Computed values

Ge3Si3P4As2, sheet; r2SCAN+D3(BJ) (remark: doubtful); VBM depth below vacuum: 5.75 eV
SrTi₂ZrO₆ (P4/mmm); DFT-PBE (remark: doubtful: it includes the strain energy of another functional's geometry); formation enthalpy: -2.78 eV/atom
ordered Mg₀.₁₂₅Cd₀.₅Zn₀.₃₇₅O (Pm), -1.2% [001] uniaxial strain; DFT-PBEsol (remark: doubtful: the gap is so narrow that the bands may be inverted); harmonic mean of the directional hole effective masses: 0.211 mₑ
Pt2PdSi (Pmc21); DFT-PBEsol; volume: 14.9 Å³ per atom